First-principles data

* borophosphosilicate glass (Si28B6P4O75, B:P:Si = 3:2:14), reaction P=O + H2O → P(OH)-OH of one molecule with one P=O bond, single site picked for low TS energy, d(P=O) = 1.45 Å, attacked P coordination 4 O, double-bond O coordination 1 P: PBE0-D3(BJ) on r2SCAN+rVV10 geometries (remark: the glass is a bond-switching model; the highest of 2 saddles; a higher saddle may lie on the way) calculated HOMO–LUMO gap of the transition-state cell at Γ 7.74 eV
* second activated complex formed as F⁻ breaks the Sn–O bond of Sn(OH)3-OSn(OH)3 (a cluster mimicking SnO2) in aqueous solution, 1 further explicit water, etchant at 1 mol/L, a path on which the metal first binds the new group; at this point: H transfer: ωB97M-V/SMD//B3LYP-D4 WBI of the Sn–O bond to the leaving group 0.48, IAO-derived charge of the tin center 2.01 e, IAO charge on the leaving O -0.96 e
* fluorine-on-oxygen substitutional defect in amorphous indium-gallium-zinc oxide (In:Ga:Zn molar ratio of 5:1:6), site: O, original coordination: 4 Zn (1.91, 1.93, 1.94, 1.98 Å): r2SCAN (remark: a learned potential made the glass; not checked against measurements; one site in one model; in a larger cell the conduction band may take its electrons) (+/-) transition level below the conduction band -0.74 eV
* amorphous Ga-Zn-O with Ga:Zn = 1:2, O atom (bonded to 1 Ga and 2 Zn; 3.70 Å from the defect) at an O vacancy holding one H (charge -1; as H on metal; the missing O was bonded to 2 Ga and 1 Zn; nearest metals Zn at 1.6 Å, Ga at 1.8 Å, Zn at 3.0 Å, Ga at 3.2 Å and Zn at 3.3 Å): r2SCAN (remark: such values missed their lab check; a learned potential made the glass; metals trap two of the electrons, and in HSE06 such forms are almost never as stable as charge +1) C_Q(¹⁷O) 5.07 MHz, asymmetry parameter of the nuclear quadrupole interaction 0.16
* the reaction Ti(CH3NCH2)(N(CH3)2)3* → Ti(N(CH3)2)3* + CH3NCH2* on Al-terminated Al3Ti(110): rev-vdW-DF2 (remark: the barrier may be too low, as DFT didn't follow the whole path) d(Ti–N) at the transition state for the bond being cleaved 3.05 Å, TS imaginary mode frequency with a frozen slab (absolute value) 35 cm-1, net Bader charge on the adsorbate in the activated complex -1.81 e, zero-point energy contribution to the forward activation barrier -0.02 eV
* B-transfer step from adsorbed BBB to the Rh(111) surface, BBB* → B2* + B*: RPBE//rev-vdW-DF2 (remark: not checked against measurements) ΔE_rxn (species adsorbed separately) 0.13 eV
* gas-phase dissociative electron attachment e⁻ + IrMeF2 → IrMeF⁻ (rearranged) + F: B2GP-PLYP-D3(BJ)//ωB97X-D3(BJ) (remark: not checked against measurements; a ground state's spin is unsure) thermodynamic energy threshold E_thr at 0 K 1.97 eV
* gaseous Al(SiMe3)Cl2⁺, doublet, cation of: dichloro(trimethylsilyl)aluminium: ωB97X-D3(BJ) Hirshfeld partial charge on aluminum 0.53 e, Hirshfeld charge on the trimethylsilyl ligand 0.68 e, Hirshfeld (stockholder) charge of each Cl atom -0.10 e, integrated spin density on the Al atom (Hirshfeld partitioning) 0.25, Hirshfeld spin population on the trimethylsilyl ligand 0.64, Hirshfeld spin on each Cl 0.05
* oxygen vacancy in amorphous indium–gallium oxide (In:Ga atomic ratio 1:2), model 4 (180 atoms/cell): HSE06 (relaxed in HSE06) + transition-state theory with r2SCAN prefactors (remark: a learned potential made the glass; not checked against measurements; corrected for the glass's own relaxation) log10(D [cm²/s]) (q = +2, T = 100 °C) -17.9, log10(D [cm²/s]) (q = +2, T = 200 °C) -14.4, log10(D [cm²/s]) (q = +2, T = 300 °C) -12.2, log10(D [cm²/s]) (q = +2, T = 400 °C) -10.6
* Cu (copper) (Fm-3m, no. 225), Rh_Cu + O_i defect complex, supercell of 108 sites, pair distance 4.06 Å, 1 shared host neighbour, O with 6 neighbouring Cu: r2SCAN (remark: not checked against measurements) binding energy (positive for attraction) -0.004 eV
* conversion of Mo(NH)I4* and H* to Mo(NH)I3* and HI* on the mixed Mo–N termination of β-Mo2N(001): RPBE//rev-vdW-DF2 (remark: this method puts whole depositions too far uphill; a pose with a barely broken bond is lower; close to its periodic image, so may depend on the cell's size; the program warned about an electronic state) ΔE_rxn (species adsorbed separately) 0.87 eV
* Mo(110) with half a monolayer of O adsorbed at three-fold hollows in a (2×1) pattern, C atom (bonded to O and Ru, and to 2 Mo of the surface) of intact adsorbed tricarbonyl(1,3-cyclohexadiene)ruthenium, at a coverage of 0.89/nm²: r2SCAN ΔSCF on r2SCAN+rVV10 geometries (remark: its lab check passed, but had no case like this; at best metastable, as a reacted form is lower) C 1s binding energy (referenced to the Fermi level, calibrated to one measured line) 285.34 eV
* InGaZnO4 with an amorphous structure, O atom (bonded to 2 In and 2 Zn; 4.00 Å from the defect) at interstitial H (charge +1; as a hydroxyl; nearest metals Ga at 2.5 Å, Zn at 2.5 Å, Zn at 2.5 Å, Zn at 2.6 Å and Ga at 3.0 Å): LAK on r2SCAN geometries (remark: such values missed their lab check; a learned potential made the glass; the sign means little, as η is near 1) C_Q(¹⁷O) -2.29 MHz
* wurtzite aluminium nitride (P63mc, no. 186), cobalt on the aluminum site (Co_Al), energetically preferred configuration in each charge state: DD-r2SCAN (remark: not checked against measurements) (0/-) acceptor level above the valence band 2.55 eV, pressure coefficient of ε(0/-1) − E_V 15 meV/GPa, d[E_C − ε(0/-1)]/dP 28 meV/GPa
* amorphous Ga-Zn-O with Ga:Zn = 1:1, Ga atom (bonded to 4 O; 2.85 Å from the defect) at interstitial H (charge -1; as a hydroxyl; nearest metals Ga at 2.4 Å, Ga at 2.5 Å, Zn at 2.5 Å, Ga at 2.7 Å and Ga at 2.9 Å): LAK on r2SCAN geometries (remark: such values missed their lab check; a learned potential made the glass; metals trap two of the electrons, and in HSE06 such forms are almost never as stable as charge +1; includes a lasting rearrangement of the glass) ⁷¹Ga C_Q 15.7 MHz
* an O vacancy near the interface of amorphous Al2O3 on amorphous SiO2, 0.6 Å into the amorphous Al2O3 from interface 1, total charge +1, reaction: H in the O vacancy → the vacancy + H on a nearby anion: HSE06 (remark: one path at one site in one model; not checked against measurements) E_TS − E_IS 2.00 eV, E_TS − E_FS 0.39 eV, ΔE = E_final − E_initial 1.60 eV